DFT results

Q: What does DD-PBE0 on HSE06 geometries give for interstitial H adjacent to C at the B position (H_i–C_B) in cubic BN (charge -1, spin 1/2, about Cs symmetry, nucleus: B with 4 N at 1.49 to 1.59 Å, 2.38 Å from the atom with the most spin) (remark: this charge is never the stable one)?
A: The isotropic ¹¹B hyperfine coupling a is 5.33 MHz, the axial ¹¹B hyperfine coupling b (A∥ = a + 2b) is 1.89 MHz, the quadrupole coupling eQVzz/h of ¹¹B is -0.95 MHz and the net spin on the atom (in its Voronoi cell) is 0.004 electrons.

Q: What does r²SCAN on r²SCAN+rVV10 geometries give for a surface O atom (bonded to H and Si, and to Ga of the adsorbate; donating an H bond to O; level with the adsorbate-free surface's top heavy atom) beside intact adsorbed GaMe3 on low quartz SiO2(10-10) with 7.6 vicinal hydroxyls per nm² (θ = 0.76 nm⁻²)?
A: The Bader charge of O (ground state) is -1.52 e and the Bader charge of O (with the core hole, counting its charge) is -0.90 e.

Task: estimate the RPBE//r²SCAN+rVV10 result for the etch step (*Si)(*SiH)2SiH → the surface without it + SiH2(g) (SiH2 leaving, with its neighbour's H) on hydrogen-terminated silicon (110) with one Si-H bond per top-layer atom (1.25 nm² surface cell) (remark: r2SCAN+rVV10 missed its lab check on barriers; a spin crossing wasn't calculated; a structure isn't fully relaxed; for the first to leave a perfect terrace; the products lie above the transition state; the saddle covers only part of the step).
Answer: activation barrier 2.84 eV

Task: estimate the r²SCAN+rVV10 result for the band of the Ru-F stretch of F bonded to Ru and W (mixed with the skeletal bend at W bonded to five F and O; 2 modes per cell) at the reacting site after the step WF6 → WF5* + F* on p(2×2)-O on Ru(0001) at a quarter monolayer in hcp hollows (cell area 1.0 nm²) (remark: such values missed their lab check in r2SCAN+rVV10; the product may have lower forms).
Answer: harmonic wavenumber of the band's lowest mode 301 cm-1 and harmonic wavenumber of the band's highest mode 330 cm-1

Task: estimate the DFT-r2SCAN result for an O atom (bonded to 4 In; 3.06 Å from the defect) at an O vacancy holding two H (charge +2; as one H on metal and a hydroxyl; the missing O was bonded to 3 In; nearest metals In at 2.2 Å, In at 2.3 Å, In at 2.4 Å, In at 3.2 Å and In at 3.2 Å) in amorphous In2O3 (remark: such values missed their lab check; a learned potential made the glass).
Answer: quadrupole coupling C_Q of ¹⁷O -0.72 MHz and field-gradient asymmetry η 0.79

Q: What does transition-state theory on HSE06-D3(BJ)//r²SCAN+rVV10 give for the reaction N-H* + ZnEt2 → N-ZnEt* + C2H6 (first ligand exchange) on aminated monoclinic HfO2(001), with 3.8 bridging NH2 and 3.8 bridging OH per nm² (1.06 nm² cell) (remark: r2SCAN+rVV10 missed its lab check on barriers)?
A: The log10 of the rate of crossing the barrier in s⁻¹ (from the gas at 1 Torr, per free site, 200 °C) is -1.6, the log10 of the rate of crossing the barrier in s⁻¹ (from the gas at 1 Torr, per free site, 300 °C) is -1.1, the log10 of the rate of crossing the barrier in s⁻¹ (from the gas at 1 Torr, per free site, 400 °C) is -0.7, the log10 of the rate constant of crossing the barrier in s⁻¹ (from the adsorbed state, 100 °C) is -4.7, the log10 of the rate constant of crossing the barrier in s⁻¹ (from the adsorbed state, 200 °C) is -0.8 and the log10 of the rate constant of crossing the barrier in s⁻¹ (from the adsorbed state, 300 °C) is 1.7.

Task: estimate the PBE0-D3(BJ) on r²SCAN+rVV10 geometries result for one NO molecule in amorphous TiSi2O6 (at one cell's bottleneck, in a ring of 3 Ti, 4 Si and 7 O atoms, centred 1.97 Å from the nearest atom of the undisturbed glass, closest contact N to O 2.40 Å) (remark: not checked against measurements; a learned potential made the glass; the search can miss sites where the gas takes an electron or reacts).
Answer: barrier to permeation (highest point of the easiest path through the glass, relative to the free gas) 0.71 eV and barrier to diffusion (highest point of the easiest path through the glass, relative to the lowest site) 1.06 eV

Q: What does DD-PBE0 on HSE06 geometries give for interstitial F adjacent to Al at the Si position (F_i–Al_Si) in 4H-SiC (P63mc, #186) (4H polytype, charge -1, spin 1/2, on the hexagonal site of Si, about C1 symmetry, nucleus: C with 3 Si at 1.83 to 1.90 Å, with the most spin) (remark: this charge is never the stable one)?
A: The isotropic ¹³C hyperfine coupling a is 51.5 MHz, the axial ¹³C hyperfine coupling b (A∥ = a + 2b) is 55.7 MHz and the net spin on the atom (in its Voronoi cell) is 0.591 electrons.

Task: estimate the DD-RSH-CAM result for Al on Cd's site in Mg3CdTe4 (P-43m) (an ordered alloy) (remark: this method missed its lab check).
Answer: highest stable charge 1 e and lowest stable charge -1 e

Task: estimate the DFT-HSE06 result for Tc at the Al position (TcAl) in aluminum nitride AlN (charge -1, spin 5/2, about C3v symmetry, nucleus: Tc with 4 N at 2.14 to 2.15 Å, part of the defect and with the most spin) (remark: transition-metal guests' couplings missed their lab check; the orbital term is left out, and may be large).
Answer: isotropic ⁹⁹Tc hyperfine coupling a -250 MHz and axial ⁹⁹Tc hyperfine coupling b (A∥ = a + 2b) 0.36 MHz

Q: What does optB88-vdW//rev-vdW-DF2 give for MoH2(EtCp)2 adsorbed on Mo(110) precovered with 9.1 H per nm² (1.75 nm² cell) (remark: the same calculation in rev-vdW-DF2 missed its lab check on clean surfaces; an adsorbate's ring lies on the surface, and has nearly left its metal; it may split as it lands)?
A: The change in adsorption energy from the clean surface (positive if weaker) is 0.36 eV.

Q: What does DFT-PBEsol give for lithium- and gallium-codoped wurtzite ZnO, with 16.7% and 16.7% of cation sites occupied, respectively (σ = 0, Zn32Li8Ga8O48 SQS (one configuration), homogeneous P reversal, wurtzite → h-BN-like → inverted wurtzite) (remark: not checked against measurements)?
A: The switching barrier is 82.2 meV per formula unit, the energy of the reversed state relative to the start, with the dopants left in place is 2.7 meV per formula unit and the spontaneous polarization (half the charge switched along c) is 86.3 μC/cm².

Q: What does ωB97X-D3(BJ) give for the pre-reactive complex for the protonolysis reaction Ta(CH3O)2(NH2)3 + NH3 → Ta(CH3O)(NH2)4 + CH3OH in the gas phase (S = 0)?
A: The Ta-O distance (bond that the reaction breaks) is 1.97 Å, the Ta-O Mayer bond order (bond that the reaction breaks) is 0.96, the H-N distance (bond that the reaction breaks) is 1.01 Å, the H-N Mayer bond order (bond that the reaction breaks) is 0.95, the Ta-N distance (bond that the reaction forms) is 2.37 Å and the Ta-N Mayer bond order (bond that the reaction forms) is 0.40.

Q: What does DFT-r2SCAN give for an O atom (bonded to 2 In and 1 Ga; to 3 In and 1 Ga without the defect; 2.87 Å from the defect) at an O vacancy with one H 3.9 Å away (charge -1; as H on metal; the missing O was bonded to 2 In and 1 Ga; the metals nearest to the vacant site are In at 1.6 Å, In at 2.0 Å, In at 2.9 Å, In at 3.5 Å and Ga at 3.5 Å) in reduced-density amorphous InGaZnO4 (ρ = 5.24 g cm⁻³) (remark: such values missed their lab check; a learned potential made the glass; metals trap two of the electrons, and in HSE06 such forms are almost never as stable as charge +1)?
A: The quadrupole coupling C_Q of ¹⁷O is 4.43 MHz and the field-gradient asymmetry η is 0.30.

Q: What does ωB97M-V/SMD//B3LYP-D4 give for the first transition state in the aqueous cleavage of the Si-H bond of SiF3-H by water (helped by H3PO4) (3 further explicit waters, etchant at 1 mol/L, associative path; at this point: Si-O forms and H transfer)?
A: The Si-H Wiberg bond order (bond to the leaving group) is 0.86, the intrinsic atomic orbital charge on the central Si is 1.81 e, the intrinsic atomic orbital charge on the leaving H is -0.19 e and the Si-O Wiberg bond order (forming bond) is 0.22.

Q: What does TASK give for a near-interface V_O at Si(001)/SiO2, interface model 2 (5.2 Å into the a-SiO2 from interface 1) (remark: one site in one model; shallow levels aren't counted)?
A: The stable charge across the gap of Si is 0.00 e.